{"formula": "interstitial hydrogen close to the interface between pseudomorphic Al0.25Ga0.75As and GaAs(001)", "case": "GaAs side of interface 2 at 7.0 Å, 1 As + 1 Ga bonded (q = +1) and 1 Ga bonded (q = -1)", "xc": "TASK", "remark": "one site in one model; a metastable level in HSE06; the same calculation in HSE06 missed its lab check", "thermodynamic charge transition level ε(+1/0) referenced to the GaAs valence band maximum [eV]": 1.22}
{"formula": "adatom of phosphorus on the Al3Ti(110) surface terminated by aluminum atoms", "case": "phosphorus in the energetically favored site, area density 1.4 nm⁻²", "xc": "r2SCAN+rVV10 on rescaled rev-vdW-DF2 geometries", "remark": "the same calculation in rev-vdW-DF2 missed its lab check on pure metals", "phosphorus adsorption energy ΔE_ads referenced to PH3(g) − 3/2 H2(g) (negative values are exothermic) [eV]": -0.92}
{"formula": "w-aluminum nitride", "case": "Na incorporated on the Al sublattice, charge +2, spin 1, about C3v symmetry, nucleus: N with 4 Al at 1.86 to 1.90 Å, 2.86 Å from the atom with the most spin, mean of 6 alike", "xc": "DD-PBE0 on HSE06 geometries", "remark": "the ground state is unsure; may be spin-contaminated", "a_iso(¹⁴N) [MHz]": 1.74, "dipolar hyperfine coupling T of ¹⁴N (A∥ = A_iso + 2T) [MHz]": 1.51, "¹⁴N quadrupole coupling constant e²qQ/h [MHz]": 0.14, "Voronoi spin population of the atom [electrons]": 0.052}
{"formula": "bare β-Mo2N(001)", "case": "ordered monolayer of the carboxylic acid C9H18O2 (R-COOH → RCOO* + ½ H2, R = octyl), 3.69 molecules per nm², 2 per cell", "xc": "BEEF-vdW on rev-vdW-DF2 geometries", "remark": "not checked against measurements; r2SCAN+rVV10's magnetism here may be an artefact", "work function Φ of the uncoated substrate [eV]": 4.06}
{"formula": "α-quartz germanium dioxide", "case": "Al incorporated on the Ge sublattice, charge 0, spin 1/2, about C1 symmetry, nucleus: Ge with 4 O at 1.72 to 1.82 Å, 1.82 Å from the atom with the most spin", "xc": "DD-PBE0 on HSE06 geometries", "remark": "HSE06, which gave the structure, may spread the hole too far; the isotropic part lacks core polarization", "⁷³Ge Fermi contact hyperfine interaction [MHz]": 15.0, "anisotropic ⁷³Ge hyperfine coupling constant b (A∥ = a + 2b) [MHz]": 0.44}
{"formula": "3C-gallium phosphide", "case": "defect pair of a P-site vacancy and Cd incorporated on the Ga sublattice, lowest formation energy configuration for each q", "xc": "HSE06", "remark": "not checked against measurements", "lowest principal elastic dipole moment at charge 0 (positive sign: defect expands the lattice) [eV]": -8.9, "intermediate principal elastic dipole component, charge 0 (sign convention: positive = expansive) [eV]": -2.9, "largest eigenvalue of the defect force-dipole tensor at charge 0 (positive when the defect expands the lattice) [eV]": -2.9}
{"formula": "the reaction Ta(CH3)3Cl2* → Ta(CH2)(CH3)2Cl2* + H* on Si-terminated TaSi2(10-12) precovered with 3.9 N(CH3)2 per nm²", "case": "1.53 nm² cell", "xc": "harmonic transition-state theory on optB88-vdW//rev-vdW-DF2", "remark": "the same calculation in rev-vdW-DF2 missed its lab check on clean surfaces' barriers; the surface itself rearranges; the layer rearranges into a higher form than its reference, and a lower one may exist; getting through the layer probably has a higher barrier; may be too fast, as any rise to the separated fragments isn't counted", "log10 of the forward rate constant in s⁻¹ at 200 °C": -11.6, "log10 of the forward rate constant in s⁻¹ at 300 °C": -8.2, "log10 of the forward rate constant in s⁻¹ at 400 °C": -5.8, "log₁₀ of the reaction probability per gas-surface collision at 300 °C, without blocking by the layer": -19.9}
{"formula": "Pt on Ta's site in amorphous Ta50N32O18", "case": "mean over sites", "xc": "r2SCAN", "remark": "not checked against measurements; a learned potential made the glass; only 2 sites gave a value; sites were chosen for an easy hop of the host's atom", "vacancy binding energy, E_b, with a neighbouring Ta vacancy (positive if attractive) [eV]": 0.00, "vacancy-hop activation energy relative to Ta self-diffusion (migration barrier difference minus binding energy) [eV]": 0.72}
{"formula": "amorphous phase of In-Ga-Zn-O with 1:3:6 cation stoichiometry", "case": "Zn atom (bonded to 4 O; 3.26 Å from the defect) at interstitial H (charge -1; as H on metal; nearest metals Zn at 1.7 Å, Ga at 1.9 Å, Zn at 2.1 Å, Ga at 2.4 Å and Zn at 2.9 Å)", "xc": "HSE06 on r2SCAN geometries", "remark": "such values missed their lab check; a learned potential made the glass; usually not the lowest form at this charge; the sign means little, as η is near 1", "electric quadrupole interaction constant C_Q(⁶⁷Zn) [MHz]": 7.5}
{"formula": "clean GaN(10-10) slab", "case": "surface N atom (bonded to H and 3 Ga; level with the adsorbate-free surface's top heavy atom) beside reacted HCl (split into Cl (on Ga) and H (on N)), at a coverage of 1.01/nm²", "xc": "PBEsol ΔSCF on r2SCAN+rVV10 geometries", "remark": "its lab check passed, but had no case like this; other products may be lower", "BE(N 1s) relative to E_vac of the surface prior to adsorption (single-line experimental calibration) [eV]": 402.86, "binding energy offset of the nitrogen 1s photoemission peak from the substrate's own peak [eV]": 0.78}
{"formula": "nickel disilicide (NiSi2)", "case": "(375)-oriented surface, fluorite structure, unreconstructed, vicinal to (111), terraces terminated by a complete Si-Ni-Si trilayer, most stable edge termination in PBEsol at mid-range chemical potentials, lowest-coordinated atom 5-fold Si, Si excess of 1 per period relative to bulk plus terraces", "xc": "RPBE on rescaled PBEsol geometries", "remark": "not checked against measurements", "surface energy γ (chemical potentials midway between the pure elements' limits) [J/m^2]": 1.10}
{"formula": "amorphous In-Ga-Zn oxide (In:Ga:Zn = 5:1:6)", "case": "O vacancy with one H 3.5 Å away (charge 0; as H on metal; the missing O was bonded to 3 In; the metals nearest to the vacant site are In at 2.0 Å, In at 2.3 Å, In at 2.5 Å, In at 2.8 Å and Zn at 3.4 Å)", "xc": "r2SCAN", "remark": "not checked against measurements; a learned potential made the glass; it may ionize in a larger cell; this form is never the stable one in HSE06", "standard deviation σ of the entire In, Ga and H hyperfine pattern in ESR [mT]": 290.2, "second-moment width √M_2 of the full In, Ga and H ESR hyperfine envelope omitting the nucleus with the largest share of M_2 [mT]": 21.6, "spin-density participation ratio normalised to a cell of about 160 atoms": 0.059}
{"formula": "surface reaction Si3H8_ad → SiH3SiHSiH3_ad + H_ad on Si-terminated WSi2(112) (tetragonal phase) in the presence of 6.4 coadsorbed Br per nm²", "case": "periodic surface cell of 1.24 square nanometres", "xc": "r2SCAN+rVV10//rev-vdW-DF2", "remark": "the same calculation in rev-vdW-DF2 missed its lab check on clean surfaces' barriers; the surface itself rearranges; the layer has a lower arrangement that the search missed; the layer rearranges into a higher form than its reference, and a lower one may exist", "activation energy from the adsorbed reactant [eV]": 1.00}
{"formula": "copper (Cu)", "sg": "Fm-3m", "case": "ordered alloy with Au substituting for 1 of 16 Cu atoms, neutral Im-3m Cu15Au cell, [110] uniaxial tensile loading, all other stresses relaxed to zero", "xc": "PBEsol", "true axial stress σ_t under 1% tensile strain [GPa]": 1.39, "true axial stress σ_t under 2.5% tensile strain [GPa]": 3.06, "true axial stress σ_t under 5% tensile strain [GPa]": 4.65, "true axial stress σ_t under 6.2% tensile strain [GPa]": 5.03, "true axial stress σ_t under 7.5% tensile strain [GPa]": 5.08, "true axial stress σ_t under 8.8% tensile strain [GPa]": 4.96}
{"formula": "amorphous phase of In-Ga-Zn-O with 2:1:3 cation stoichiometry", "case": "O atom (bonded to 2 In and 2 Zn; 2.93 Å from the defect) at an O vacancy holding one H (charge +1; as H on metal; the missing O was bonded to 1 In, 1 Ga and 1 Zn; nearest metals Zn at 1.9 Å, In at 2.2 Å, In at 3.0 Å, Zn at 3.1 Å and Zn at 3.1 Å)", "xc": "r2SCAN", "remark": "not checked against measurements; a learned potential made the glass; includes a lasting rearrangement of the glass; without the cell's charged background, about 0.2 eV higher per unit of positive charge; with the core hole its sign may differ", "initial-state O 1s core-level shift (CLS) from the mean O binding energy in the defect-free film [eV]": 0.41, "initial-state O 1s core-level binding energy shift relative to the same atom in the defect-free structure [eV]": 0.25}
{"formula": "wurtzite ZnO containing 4.17 at.% manganese relative to total cations", "case": "unstressed, disorder represented by a single Zn46Mn2O48 quasirandom cell", "xc": "r2SCAN+rVV10", "remark": "the same calculation in HSE06 missed its lab check", "calculated band gap (counting any defect levels) [eV]": 0.29}
{"formula": "rock salt AlN with Li on 4.17% of the cation sites and Si on 8.33% of the cation sites", "case": "stress-free, one quasi-random Al42Si4Li2N48 cell", "xc": "LDA", "remark": "not checked against measurements", "lattice constant a [angstrom]": 4.003}
{"formula": "(0001) surface of β-Si3N4 terminated by NH2 (6.0 nm⁻²) and NH (6.0 nm⁻²)", "case": "etch step (*N)2(*NH)Ti(NH2) + HCl(g) → (*N)2(*NH)TiCl + NH3(g) (HCl replacing NH2; Ti in place of the reacting Si atom), lateral cell size: 1.50 nm²", "xc": "HSE06-D3(BJ)//r2SCAN+rVV10", "remark": "r2SCAN+rVV10 missed its lab check on barriers; a higher saddle may lie on the way; the saddle covers only a later part of the step", "activation energy E_a referenced to the path's starting point [eV]": 0.13, "E(TS) − E(separated reactants) [eV]": -1.31, "overall activation barrier including desorption (largest uphill energy difference from any state to a later one) [eV]": 0.15}
{"formula": "regular Hf-O bond in the interfacial region of orthorhombic Hf0.5Zr0.5O2(100) on amorphous Al2O3", "case": "0.0 Å into the amorphous Al2O3 from interface 1, total charge 0, reaction: among the atoms of Hf-O + H2, a step that breaks Hf-O and H-H and forms Zr-H, Al-H and O-H", "xc": "r2SCAN", "remark": "one path at one site in one model; a more direct path may be much lower; more than one step, with one saddle converged; not checked against measurements", "energy of the transition state with respect to the neutral site plus free H2 [eV]": 2.27}
{"formula": "half-monolayer (2×1) phase of O in triply coordinated sites on Mo(110)", "case": "surface Mo atom (bonded to O and 10 Mo, and to C of the adsorbate; 1.1 Å below the adsorbate-free surface's top heavy atom) beside reacted Hf(MeCp)2Me(OMe) (split into C13H17HfO (on Mo and O) and CH3 (on Mo)), at a coverage of 0.55/nm²", "xc": "PBEsol ΔSCF on r2SCAN+rVV10 geometries", "remark": "its lab check passed, but had no case like this; other products may be lower", "BE(Mo 3d5/2) relative to the Fermi edge with single-line experimental calibration [eV]": 228.08, "binding energy offset of the molybdenum 3d5/2 photoemission peak from the substrate's own peak [eV]": 0.18}
{"formula": "β-gallium oxide", "sg": "C2/m", "case": "defect pair of a H interstitial defect and Fe incorporated on the Ga sublattice, charge 0, spin 2, on the Ga site with 6 O at a mean 2.00 Å, about C1 symmetry, nucleus: Fe with 6 O at 1.99 to 2.30 Å, part of the defect and with the most spin", "xc": "r2SCAN on HSE06 geometries", "Voronoi spin population of the atom [electrons]": 3.661}
{"formula": "perovskite SrTiO3 with 4 Ca for Sr and 4 Hf for Ti in 8 formula units", "case": "one quasi-random cell, stress-free, space group P1, pseudocubic axes a ≤ b ≤ c", "xc": "LDA", "remark": "not checked against measurements; the perovskite cell's tilts and polarity may come from its cation order", "mean angle subtended at a shared anion by adjacent octahedral cations [°]": 154.6, "greatest deviation of any interaxial angle from 90° [°]": 0.7}
{"formula": "CdPt2Ca2", "sg": "Immm", "xc": "r2SCAN + Boltzmann transport", "remark": "this method missed its lab check", "ρ_a(373 K), phonon-limited [micro-ohm cm]": 11.2, "electrical resistivity due to phonon scattering at 373 K, current along b [micro-ohm cm]": 13.3, "ρ_ph along the c axis at 373 K [micro-ohm cm]": 17.9, "ρ_ph,avg at 373 K (average over directions) [micro-ohm cm]": 13.6}
{"formula": "As dangling bond backed by one each of As, Ga and In, with a SH group added, near the interface of Al2O3 on As-terminated In0.5Ga0.5As(001)", "case": "depth 0.9 Å in the In0.5Ga0.5As, upper As-terminated (001) face against Al2O3, interface 1", "xc": "HISS", "remark": "one site in one model; a metastable level in HSE06; a lower structure may be missing; the passivant doesn't stay bonded at the defect; the defect moves or rebonds away from this site; the same calculation in HSE06 missed its lab check", "thermodynamic charge transition level ε(-1/-2) referenced to the In0.5Ga0.5As valence band maximum [eV]": 0.74}
{"formula": "cubic yttrium oxide", "sg": "Ia-3", "case": "Mn incorporated on the Y sublattice, 6-fold O-coordinated Y site, mean distance 2.28 Å, total magnetic moment 4 μB for q = 0 and 5 μB for q = -1", "xc": "HISS", "remark": "such values missed their lab check", "emission linewidth at 0 K for electron capture by the 0 charge state [eV]": 0.73}
{"formula": "CoSi2", "sg": "Fm-3m", "case": "Nb on Si's site, rich limits set by the pure elements or spontaneous vacancies, ignoring other compounds", "xc": "optB86b-vdW on r2SCAN geometries", "remark": "not checked against measurements", "heat of solution of bulk niobium at the Co-rich limit [eV]": -0.18, "heat of solution of bulk niobium at the Si-rich limit [eV]": 0.49}
{"formula": "amorphous Y2Si2O7 with one added Ni atom", "case": "q = +1 e, Fermi level in mid-gap, arithmetic mean over the global-minimum sites of the cells", "xc": "r2SCAN", "remark": "not checked against measurements; a learned potential made the glass", "solution energy referenced to bulk Ni [eV]": 1.42, "solution energy relative to a free Ni atom [eV]": -3.17}
{"formula": "gaseous W(iPr-amd)(C5Me5)(C3H9NSi) (C3H9NSi has SMILES C[Si](C)(C)[N-2])", "case": "corresponding to the crystal of space group P21/c with a primitive cell of 8 formula units", "xc": "rev-vdW-DF2", "total dipole moment [D]": 2.75, "average tungsten–nitrogen bond length [angstrom]": 2.025, "average tungsten–carbon bond length [angstrom]": 2.357}
{"formula": "TiN(111)/orthorhombic Hf0.5Zr0.5O2/TiN(111) stack", "case": "N atom (bonded to 6 Ti at 2.06 to 2.13 Å; 3.0 Å from the defect's centre; 1.2 Å into the electrode from the electrode's outer plane that the polarization points towards) at O on N's site (1.2 Å into the electrode from the electrode's outer plane that the polarization points towards) in a stack", "xc": "r2SCAN", "remark": "one small model of the interface; the stack's own moments are left out", "ground-state Bader charge of N [e]": -1.88}
{"formula": "tetragonal lead titanate", "sg": "P4mm", "case": "Ar interstitial defect", "xc": "HSE06", "remark": "the carriers may be the host's own; a lower state may be missing; a charge may not be stable; the host's gap is unsure; the guest may have taken a host atom's site; this method missed its lab check", "(2+/4+) CTL above the VBM [eV]": 0.27, "(2+/4+) CTL below the CBM [eV]": 2.85}
{"formula": "[Ag(C2H3O2)(H2O)2](aq) + C2H3O2⁻(aq) ⇌ [Ag(C2H3O2)2(H2O)]⁻(aq) + H2O", "case": "ligand, in any protonation state: acetate", "xc": "ωB97M-V/SMD//B3LYP-D4 with 12 explicit outer waters", "remark": "this method missed its lab check; the method's mean absolute error on like measurements is 2.5 log units", "log K for binding at 25 °C": 0.0, "standard molar Gibbs energy of reaction at 25 °C [kJ mol⁻¹]": 0.0}
{"formula": "MoO2Cl2 adsorbed on OH-terminated Si(111), with one OH on each top Si atom", "case": "adsorbed without dissociation, 0.87/nm²", "xc": "r2SCAN+rVV10", "remark": "the gap nearly closes, so it's sensitive to the cell and method; an idealized termination; at best metastable, as a reacted form is lower in r2SCAN+rVV10", "energy cost of deforming the surface to its adsorbed geometry [eV]": 0.52, "energy cost of distorting the adsorbate from its free geometry to its adsorbed geometry [eV]": 0.71, "E_int between the deformed adsorbate and surface [eV]": -2.20, "adsorption energy contribution from nonlocal vdW correlation [eV]": -0.34, "change in zero-point energy upon adsorption [eV]": 0.02, "highest harmonic vibrational frequency of the adsorbate [cm^-1]": 983}